Computed values

SevenNet-l3i5 (machine-learned potential) gives monoclinic CoCu (space group Cm) a shear modulus (Hill average) of 64.32 GPa, a Young's modulus (Hill average) of 174.6 GPa, a Poisson's ratio (Hill average) of 0.357, a longitudinal speed of sound in a polycrystal of 5.709 km/s, a transverse speed of sound in a polycrystal of 2.691 km/s and an elastic Debye temperature of 400.1 K.
SevenNet-l3i5 (machine-learned potential) gives monoclinic AgCuGeS3 (space group Cm) a shear modulus (Hill average) of 18.49 GPa and a Young's modulus (Hill average) of 50.47 GPa.
SevenNet-0 (machine-learned potential) gives ZrSiC2 (space group P3m1) (remark: doubtful: the cell is unstable against strain in DFT) a shear modulus (Hill average) of 60.32 GPa, a Young's modulus (Hill average) of 164.3 GPa, an elastic constant C11 of 297.1 GPa, an elastic constant C12 of 130.2 GPa, an elastic constant C13 of 143.9 GPa and an elastic constant C33 of 367.3 GPa.
Stillinger-Weber (force field) predicts that monoclinic CdZn3S3Se (space group Pm) has a shear modulus (Hill average) of 34.13 GPa, a Young's modulus (Hill average) of 89.14 GPa, a Poisson's ratio (Hill average) of 0.306, a longitudinal speed of sound in a polycrystal of 5.155 km/s, a transverse speed of sound in a polycrystal of 2.725 km/s and an elastic Debye temperature of 324.4 K.
SevenNet-l3i5+D3(BJ) (machine-learned potential) gives Cu2InGaO4 (space group P-3m1) a shear modulus (Hill average) of 44.21 GPa, a Young's modulus (Hill average) of 120.6 GPa, an elastic constant C11 of 187.6 GPa, an elastic constant C12 of 92.23 GPa, an elastic constant C13 of 112.5 GPa and an elastic constant C33 of 418.5 GPa.
DFT-PBE gives CdHgSTe (space group Pmm2) (remark: doubtful) a shear modulus (Hill average) of 13.78 GPa, a Young's modulus (Hill average) of 37.29 GPa, a Poisson's ratio (Hill average) of 0.353, a longitudinal speed of sound in a polycrystal of 3.107 km/s, a transverse speed of sound in a polycrystal of 1.480 km/s and an elastic Debye temperature of 157.5 K.
PET-MAD-S 1.6 (machine-learned potential) predicts that rhombohedral HfTaCSi (space group R3m) has a shear modulus (Hill average) of 77.52 GPa, a Young's modulus (Hill average) of 203.2 GPa, an elastic constant C11 of 274.1 GPa, an elastic constant C12 of 97.72 GPa, an elastic constant C13 of 153.1 GPa and an elastic constant C33 of 262.9 GPa.
PET-OMat-S (machine-learned potential) predicts that trigonal Mg4CdSnO6 (space group P-3m1) has a shear modulus (Hill average) of 63.97 GPa, a Young's modulus (Hill average) of 164.9 GPa, an elastic constant C11 of 224.6 GPa, an elastic constant C12 of 72.26 GPa, an elastic constant C13 of 75.68 GPa and an elastic constant C33 of 279.5 GPa.
SevenNet-0 (machine-learned potential) gives monoclinic PtPd2NiSi4 (space group Pm) a shear modulus (Hill average) of 32.62 GPa and a Young's modulus (Hill average) of 91.04 GPa.
DFT-PBEsol gives tetragonal Al2SbAs (space group P-4m2) (lattice fixed to that of Ga2SbAs) a shear modulus (Hill average) of 33.24 GPa, a Young's modulus (Hill average) of 85.46 GPa, an elastic constant C11 of 117.6 GPa, an elastic constant C12 of 30.42 GPa and an elastic constant C13 of 51.27 GPa.
MACE-MPA-0 (machine-learned potential) gives InGaAlAs3 (space group P3m1) a shear modulus (Hill average) of 26.44 GPa, a Young's modulus (Hill average) of 69.46 GPa, an elastic constant C11 of 106.0 GPa, an elastic constant C12 of 43.50 GPa, an elastic constant C13 of 34.99 GPa and an elastic constant C33 of 119.5 GPa.
PET-OMat-S (machine-learned potential) predicts that hexagonal La5Pb3Br (space group P63/mcm) has a shear modulus (Hill average) of 25.49 GPa, a Young's modulus (Hill average) of 64.74 GPa, an elastic constant C11 of 96.55 GPa, an elastic constant C12 of 35.22 GPa, an elastic constant C13 of 30.69 GPa and an elastic constant C33 of 54.22 GPa.